Calculated properties

According to CCSD(T)//ωB97X-D3(BJ), the reaction SiFBr(g) + e⁻ → SiF⁺(g) + Br⁻(g) + e⁻ (remark: not checked against measurements) has a thermochemical onset at 0 K of 7.97 eV.